DFT results

Cu3 O4 Pb1 (space group Pm-3n) / r²SCAN+U / G 42 GPa / elastic modulus (E) 114 GPa
(001)-oriented N5 Pa4 Te3 surface (space group P4/nmm) / r2SCAN / surface energy γ 0.05 J/m^2
Mg30Zn8ZrO40 (space group P3) / HSE06 / calculated Eg (direct) 3.87 eV / calculated electronic band gap Eg with SOC included 3.86 eV
Ge1 O24 V5 Y6 (space group I-4m2) / r²SCAN+U / crystal density 4.30 g/cm3 / decomposition energy ΔEd (compound minus competing phases) 41 meV atom⁻¹
C3 In2 N6 (space group P321) / r2SCAN / net magnetization 0.00 Bohr magnetons per atom
Ca1 F2 N1 Na1 Sr1 (space group P3m1) / r2SCAN / net magnetization 0.00 Bohr magnetons per atom
OsC2O2I2 (space group Cc) / r²SCAN+rVV10 / mean atomic volume 22.1 A^3/atom
Ge7 Hf1 Se16 (space group P-4) / r²SCAN+rVV10 / net magnetization 0.00 Bohr magnetons per atom
(001)-oriented Cu2 Er5 Pd2 surface (space group I4/mmm) / r2SCAN / E_vac − EF 3.47 eV
Mg1 O2 V1 (space group Fd-3m), neutral point defect Va_V / r²SCAN+U / change in total cell magnetization due to one vacancy 1 Bohr magnetons
C4 Hf2 N1 Nb1 Zr2 (space group C2/m) / r2SCAN / net magnetization 0.00 Bohr magnetons per atom
Al2CO (space group Pna21) / r2SCAN / crystal density 3.06 g/cm3 / decomposition energy ΔEd (compound minus competing phases) 81 meV atom⁻¹ / cohesive energy per atom 5.84 eV per atom; vs expt.: Al2CO (wurtzite type, P63mc): density 3.09 g/cm³ (X-ray density, x-ray diffraction)
HfRhAs (space group P63mc) / r2SCAN / net magnetization 0.00 Bohr magnetons per atom
C6 Cu1 Sb2 Ti9 (space group C2/m) / PBEsol / mean atomic volume 12.7 A^3/atom
Ba6 Cu3 Ge4 Li7 Mg1 S24 Si2 (space group P1), point defect P_S / r²SCAN, against HSE06's band edges / donor ionization energy 2.88 eV / EA − EV 1.22 eV / deepest defect level measured from the nearest band edge 1.22 eV / classical carrier capture barrier ΔEb 2.60 eV
Br4 Cd3 I4 Sn2 Te1 (space group P-3m1), point defect Hᵢ / the study of a defect (r²SCAN+rVV10, against HSE06's band edges) / defect formation energy (DFE) with EF at the center of the band gap, under defect-favoring growth conditions 1.23 eV